Simulation summary

When a bromine substitutional on carbon (Br<sub>C</sub>) in 4H-silicon carbide (4H structure, h site of the C sublattice, defect charge +3, 1 × 10^20 defects per cm³, scattering by free carriers omitted, mean over directions) is calculated with HSE06 (partly with r2SCAN force constants) + T-matrix and Boltzmann transport (remark: the same calculation in r2SCAN missed its lab check on dopants that give free carriers; the defect's scattering is probably a little low; from a small supercell, whose images affect the defect strongly), the lattice thermal conductivity at 300 K (with only the defect's force-constant change) is 284 W/(m K).